Simulation summary

With r2SCAN+rVV10, we obtain for the etch step (*Ge)2GeF2 + HF(g) + NH3(g) → (*Ge)GeF3 + *GeH + NH3(g) (HF breaking the Ge-Ge back bond, with NH3 as the proton's relay; once the site has reacted with 1 HF) on Ge(100)-(2×1), with one H on each dimer atom (1.28 nm² cell) a dipole moment change Δμ_z per cell (z pointing out of the surface, after minus before the step, any volatile product removed) of -0.13 e Å.
Calculations on the etch step CF3I(g) → CF3 (on 1 O) + I (on 1 Al), with the surface's O-Al and O-Al formed, and O-Al parted (CF3I breaking its C-I bond) on adsorbate-free amorphous Al2O3 (periodic slab with a lateral area of 1.11 nm²) with r2SCAN+rVV10 (remark: one patch of a glass that a learned potential made) yield a change in the slab's outward dipole per simulation cell from the unreacted surface to the products before desorption of -0.51 e Å.
With r2SCAN+rVV10, we obtain for the reaction Si-H* + Zr(NEtMe)4 → Si-Zr(NEtMe)3* + HNEtMe (ligand exchange on a hydrogen-ended surface) on Si(100)-(2×1), with one H on each dimer atom (1.18 nm² cell) (remark: crowded by its periodic images; the saddle covers only part of the step) an outward dipole change Δμ per cell (TS − initial surface) of 0.91 e Å, a Hirshfeld charge on the reacting Si atom in the transition state of -0.03 e, a Hirshfeld charge on the reacting H atom in the transition state of -0.01 e, a Hirshfeld charge on the reacting Zr atom in the transition state of 0.92 e and a Hirshfeld charge on the reacting N atom in the transition state of -0.19 e.
Calculations on the reaction Si-N-H* + Si2Cl6 → Si-N-Si(SiCl3)Cl2* + HCl (next cycle's ligand exchange; following N-H* + SiCl4 → N-SiCl3* + HCl and then N-SiCl3* + NH3 → N-SiCl2(NH2)* + HCl and then N-SiCl2(NH2)* + NH3 → N-SiCl(NH2)2* + HCl and then N-SiCl(NH2)2* + NH3 → N-Si(NH2)3* + HCl; the grafted Si is bonded to one NH of the surface; SiCl3 = trichlorosilyl) on β-Si3N4(0001) with NH2 at 6.0 × 10¹⁴ cm⁻² and NH at 6.0 × 10¹⁴ cm⁻² (periodic cell with a 1.50 nm² cross section) with r2SCAN+rVV10 yield a change in slab dipole per cell along the outward normal from before to after the step, once any volatile product has left of -0.58 e Å.
With r2SCAN+rVV10, we obtain for the reaction BCl* → B* + Cl* (decomposition of an adsorbed fragment; the group's Cl moves to a surface Ge atom that is two bonds from its site) bridging the two atoms of one dimer (Ge and Ge) on Si(001)-2×1 topped by a layer of Ge and otherwise clean (periodic cell with a 2.36 nm² cross section) (remark: the reference surface isn't in its lowest form) an outward dipole change Δμ per cell (TS − initial surface) of -0.22 e Å, a Hirshfeld charge on the reacting Ge atom in the transition state of 0.09 e, a Hirshfeld charge on the reacting B atom in the transition state of -0.05 e and a Hirshfeld charge on the reacting Cl atom in the transition state of -0.12 e.
With r2SCAN+rVV10, we obtain for a neutral Bi atom on Si's site in H-covered Si(001)-2×1, strained by −3.0% in its plane (2.22 nm² cell) a change in the cell's outward dipole (with Bi in the second atomic layer, from the slab with Bi in the ninth atomic layer) of 0.19 e Å and a change in the cell's outward dipole (with Bi in the top atomic layer, without that site's H, from the slab with Bi in the ninth atomic layer) of 0.11 e Å.
Calculations on a neutral Y atom on Al's site in bare AlN(0001) with a (2×2) Al adatom reconstruction (periodic cell with a 1.00 nm² cross section) with r2SCAN+rVV10 (remark: includes a rearrangement of the surface) yield a change in the cell's outward dipole (with Y in an adatom's place, from the slab with Y in the fifth atomic layer) of 0.63 e Å, a change in the cell's outward dipole (with Y in the top atomic layer (a site that bears an adatom), from the slab with Y in the fifth atomic layer) of 0.13 e Å, a change in the cell's outward dipole (with Y in the top atomic layer (a threefold site), from the slab with Y in the fifth atomic layer) of 0.19 e Å and a change in the cell's outward dipole (with Y in the third atomic layer, from the slab with Y in the fifth atomic layer) of 0.17 e Å.
With r2SCAN+rVV10, we obtain for the reaction SiH2(NEt2)2 → SiH2(NEt2)* + NEt2* (dissociative adsorption) on bare siloxane-terminated α-quartz SiO2(0001) (periodic cell with a 1.44 nm² cross section) (remark: the saddle may be that of another motion) an outward dipole change Δμ per cell (TS − initial surface) of 0.58 e Å.